HfZrSe2Te2 (P3m1), In substituting for Zr (site 1 of 2), 1 in 6
functional: rVV10
density of electronic states g(E) within roughly 0.4 eV on either side of the Fermi level: 0.271 states/eV per atom

NbRu2Cu (P4/mmm)
functional: HSEsol
density of electronic states g(E) within roughly 0.4 eV on either side of the Fermi level: 0.626 states/eV per atom

TiPtAu (I4mm), neutral Pt vacancy, 27-atom cell
functional: hybrid DFT (HSE06)
remark: doubtful: the average over energy may be far from the value at the Fermi level itself, and can even change the other way
density of electronic states g(E) within roughly 0.4 eV on either side of the Fermi level: 0.308 states/eV per atom

ZrTiN (#12), N_i^0 defect, supercell of 36 atoms
functional: DFT (PBEsol)
density of electronic states g(E) within roughly 0.4 eV on either side of the Fermi level: 0.598 states/eV per atom